Computed values

linear response in r2SCAN gives LaTh2 (space group No. 139) an electron-phonon coupling λ in r2SCAN of 1.57.
linear response in r2SCAN predicts that Mo2Al3B10 (space group No. 191) has an electron-phonon coupling λ in r2SCAN of 0.77.
linear response in r2SCAN predicts that RhPb2 (space group I4/mcm) has an electron-phonon coupling λ in r2SCAN of 0.57.
linear response in r2SCAN gives TiRuRhIn (space group No. 216) an electron-phonon coupling λ in r2SCAN of 0.04.
linear response in r2SCAN predicts that ScMo2B6 (space group No. 166) has an electron-phonon coupling λ in r2SCAN of 0.70.
linear response in r2SCAN gives ThBiSb (space group No. 129) an electron-phonon coupling λ in r2SCAN of 0.28.
linear response in r2SCAN gives TiVMoB2 (space group No. 26) an electron-phonon coupling λ in r2SCAN of 0.16.
linear response in r2SCAN gives KW2O6 (space group No. 225) an electron-phonon coupling λ in r2SCAN of 0.24.
linear response in r2SCAN predicts that Sc2MoB6 (space group P6/mmm) has an electron-phonon coupling λ in r2SCAN of 0.23.